Simulation summary

When Ga on As's site near the interface of pseudomorphic Al0.25Ga0.75As on GaAs(001) (4.9 Å into the Al0.25Ga0.75As from interface 1, at a site bonded to 1 Al + 3 Ga) is calculated with HSE06 (remark: one site in one model; one charge is only metastable; not converged with the cell's size; this method missed its lab check; includes rebonding), the vertical CTL from q = +2 to q = +1 with respect to the GaAs VBM is 0.02 eV, the reorganization energy in the final charge state, q = +2 → +1 is 0.23 eV and the ΔQ = (Σ m_i ΔR_i²)^½ between charge states +2 and +1 is 4.2 amu^½ Å.